[r2SCAN+rVV10] cadmium monosulfide (I4/m): m_e* = 0.22 m_0; vs measured: CdS (phase not stated): electron mass 0.2 m_e (isotropic)
[r2SCAN+rVV10] Mo₃Se₂S₄ (P-6m2): m_e* = 0.66 m_0
[r2SCAN+rVV10] ScBr₄ (C2/m): m_e* = 1.50 m_0
[r2SCAN+U] TlUCl₄ (C2/c): m_e* = 0.33 m_0
[DFT (r2SCAN)] RbSmP₄O₁₂ (C2/c): m_e* = 0.52 m_0
[r2SCAN+U] CaFeSnF₆ (P4₂nm): m_e* = 1.40 m_0
[r2SCAN+rVV10] ordered Hg₀.₅Cd₀.₅S (R3m): m_e* = 0.08 m_0
[DFT (r2SCAN)] Mg₂SnTa₂O₈ (C2/c): m_e* = 8.80 m_0